DFT results

Within r2SCAN+rVV10, Fe2Te3O12 (space group No. 14) (remark: not the ground state) is found to have a highest spin moment of any atom of 4.051 μ_B.